First-principles data

ZnPbSn2P3Sb (space group P1), -1% biaxial strain in the (100) plane
functional: DFT-HSE06
theoretical smallest direct gap: 1.093 eV

Y3RuAl3Sn2 (space group No. 189), fixed Sc3RuAl3Sn2 cell
functional: DFT-PBEsol
resistivity from phonons at 300 K (in the basal plane): 49.41 μΩ cm
resistivity from phonons at 300 K (along c): 40.37 μΩ cm
electron-phonon coupling constant λ: 0.307
electrons' mean free path at 300 K: 6.598 nm

Cs6OTe2 (space group No. 164)
functional: r2SCAN+D3(BJ)
static permittivity: 10.0

Y3Ru2In (space group No. 123), ε_biax = +1% in the (110) plane
functional: DFT-HSE06
theoretical band gap: 0.00 eV

Y2Zr2Ir4AlGa (space group C222)
functional: r2SCAN+rVV10
remark: doubtful: it includes the strain energy of another functional's geometry
energy of formation: -0.90 eV/atom

laitakarite (Bi4Se3) (space group No. 166), under uniaxial strain of -4.5% in the [1-100] direction
functional: SCAN+rVV10
energy relative to the unstrained cell: 8.435 meV/atom
uniaxial stress, positive in tension: -2.006 GPa

H6O2ICl (space group No. 160), ε_biax = -3% in the (0001) plane
functional: rVV10
remark: without LO-TO splitting
top optical phonon: 2909 cm-1

CdHfN2 (space group No. 156)
functional: LDA+SOC
mean electron mass: 0.21 m_e

SrNb2Ir2 (space group No. 139)
functional: AM05
density of states within about 0.2 eV of the Fermi level: 0.489 states/eV per atom

HgBiOSe (space group No. 5)
functional: TM
remark: doubtful
volume: 21.3 Å³/atom

Ba2N2F (space group No. 15), ε_biax = +2% in the (001) plane
functional: PET-MAD-S 1.6 (machine-learned potential)
remark: without LO-TO splitting
top optical phonon: 1293 cm-1

ZrNH (space group No. 216)
functional: AM05
volume: 10.2 Å³/atom